DFT results

w-GaN with 6.25% Ge and 2.08% compensating vacancies on the cation sublattice, stress-free, one quasi-random Ga44Ge3N48 cell | r2SCAN+rVV10 | effective number of nearest neighbors of Ga: 4.0 | mean bond length around Ga: 1.941 Å | effective number of nearest neighbors of Ge: 3.9 | mean bond length around Ge: 1.868 Å | effective number of nearest neighbors of N: 3.9 | mean bond length around N: 1.936 Å
rock salt-type Ga₀.₇₅Sc₀.₂₅N:Gd (12.5% of cations), stress-free, one quasi-random Ga30Sc12Gd6N48 cell | r2SCAN+rVV10 | effective number of nearest neighbors of Ga: 4.8 | mean bond length around Ga: 2.084 Å | effective number of nearest neighbors of Sc: 5.7 | mean bond length around Sc: 2.212 Å | effective number of nearest neighbors of Gd: 5.7 | mean bond length around Gd: 2.363 Å
zinc blende GaN with Sc on 66.7% of the cation sites, stress-free, one quasi-random Sc32Ga16N48 cell | r2SCAN+rVV10 | effective number of nearest neighbors of Ga: 4.0 | mean bond length around Ga: 1.983 Å | effective number of nearest neighbors of Sc: 4.0 | mean bond length around Sc: 2.088 Å | effective number of nearest neighbors of N: 3.9 | mean bond length around N: 2.047 Å
(Ca, Si)-codoped w-GaN with Ca on 16.7% and Si on 16.7% of cation sites, stress-free, one quasi-random Ga32Ca8Si8N48 cell | r2SCAN+rVV10 | effective number of nearest neighbors of Ga: 3.8 | mean bond length around Ga: 1.945 Å | effective number of nearest neighbors of Ca: 4.0 | mean bond length around Ca: 2.258 Å | effective number of nearest neighbors of Si: 3.8 | mean bond length around Si: 1.774 Å
wurtzite GaN with Er on 50% of the cation sites, stress-free, one quasi-random Ga24Er24N48 cell | r2SCAN+rVV10 | effective number of nearest neighbors of Ga: 3.9 | mean bond length around Ga: 1.975 Å | effective number of nearest neighbors of Er: 4.1 | mean bond length around Er: 2.235 Å | effective number of nearest neighbors of N: 3.6 | mean bond length around N: 2.067 Å
Ga-doped monoclinic ZrO₂ (P21/c) with Ga on 6.25% of cation sites and charge-compensating vacancies on 1.56% of O sites, clamped to the polar phase's (111) plane at +1% biaxial strain, in its own lowest orientation, one quasi-random Zr30Ga2O63 cell | r2SCAN+rVV10 | effective number of nearest neighbors of Ga: 5.1 | mean bond length around Ga: 1.985 Å | effective number of nearest neighbors of Zr: 6.6 | mean bond length around Zr: 2.131 Å | effective number of nearest neighbors of O: 3.3 | mean bond length around O: 2.118 Å
wurtzite GaN with Zn on 6.25% of the cation sites and W on 2.08% of the cation sites, stress-free, one quasi-random Ga44Zn3WN48 cell | r2SCAN+rVV10 | effective number of nearest neighbors of Ga: 4.0 | mean bond length around Ga: 1.943 Å | effective number of nearest neighbors of Zn: 3.9 | mean bond length around Zn: 2.013 Å | effective number of nearest neighbors of W: 4.0 | mean bond length around W: 1.875 Å
Er-doped wurtzite GaN with Er on 25% of cation sites, stress-free, one quasi-random Ga36Er12N48 cell | r2SCAN+rVV10 | effective number of nearest neighbors of Ga: 4.0 | mean bond length around Ga: 1.963 Å | effective number of nearest neighbors of Er: 4.0 | mean bond length around Er: 2.207 Å | effective number of nearest neighbors of N: 3.7 | mean bond length around N: 1.996 Å
sphalerite-structure GaN:(Zn,Nb) with 16.7 at.% Zn and 8.33 at.% Nb relative to all cations, stress-free, one quasi-random Ga36Zn8Nb4N48 cell | r2SCAN+rVV10 | effective number of nearest neighbors of Ga: 3.9 | mean bond length around Ga: 1.944 Å | effective number of nearest neighbors of Nb: 3.9 | mean bond length around Nb: 1.947 Å | effective number of nearest neighbors of Zn: 3.8 | mean bond length around Zn: 2.013 Å
GaN with dual cation substitution by Sr (12.5%) and Ti (12.5%) in the layered-hexagonal (h-BN-type) phase, layers held planar, stress-free, one quasi-random Ga36Sr6Ti6N48 cell | r2SCAN+rVV10 | effective number of nearest neighbors of Ga: 3.6 | mean bond length around Ga: 1.964 Å | effective number of nearest neighbors of Ti: 4.2 | mean bond length around Ti: 1.984 Å | effective number of nearest neighbors of Sr: 4.7 | mean bond length around Sr: 2.393 Å
B-doped wurtzite GaN with B on 16.7% of cation sites, (0001) film at +1% biaxial strain, one quasi-random Ga40B8N48 cell | r2SCAN+rVV10 | effective number of nearest neighbors of Ga: 4.0 | mean bond length around Ga: 1.942 Å | effective number of nearest neighbors of B: 3.8 | mean bond length around B: 1.642 Å | effective number of nearest neighbors of N: 3.4 | mean bond length around N: 1.845 Å
h-BN-like bulk GaN (layers kept flat) with 2.08% cation-site Mg and 2.08% anion-site O substitution, stress-free, one quasi-random Ga47MgN47O cell | r2SCAN+rVV10 | effective number of nearest neighbors of Ga: 3.5 | mean bond length around Ga: 1.935 Å | effective number of nearest neighbors of Mg: 4.1 | mean bond length around Mg: 2.050 Å | effective number of nearest neighbors of N: 3.5 | mean bond length around N: 1.937 Å